Simulation summary

Calculations on C15H14N4O5 (P-1) with r2SCAN+rVV10 yield a nearest neighbours (H–O) of 1.01 Å, a nearest neighbours (H–N) of 1.03 Å, a nearest neighbours (C–H) of 1.08 Å, a nearest neighbours (C–O) of 1.22 Å, a nearest neighbours (C–N) of 1.28 Å and a nearest neighbours (C–C) of 1.38 Å.
With DFT (r2SCAN), we obtain for La3Pd2PtSn3 (P-62m) a nearest neighbours (Pt–Sn) of 2.83 Å, a nearest neighbours (Pd–Sn) of 2.96 Å and a nearest neighbours (La–Pd) of 3.13 Å.
Calculations on Rb2BaNpO5 (Immm) with r2SCAN+U yield a nearest neighbours (Np–O) of 2.02 Å, a nearest neighbours (Rb–O) of 2.83 Å and a nearest neighbours (Ba–O) of 3.00 Å.
With DFT (r2SCAN), we obtain for Y2Ir2ZnAl (Ibam) a nearest neighbours (Ir–Al) of 2.53 Å, a nearest neighbours (Ir–Zn) of 2.64 Å and a nearest neighbours (Y–Ir) of 2.95 Å.